First-principles data

Formula & Case & Theory & Length of the H-Co bond created by the reaction, measured in the product [angstrom] \\
\hline
native oxide of Co metal (wurtzite CoO(0001) model, 5.7 bridging OH groups per nm²) & reaction C2H3O2* + H2 → AcOH + H* at a full inhibitor layer of acetic acid (bound by AcOH + OH* → C2H3O2* + H2O; 5.7 per nm²), 1.40 nm² cell & r²SCAN+rVV10 & 1.75 \\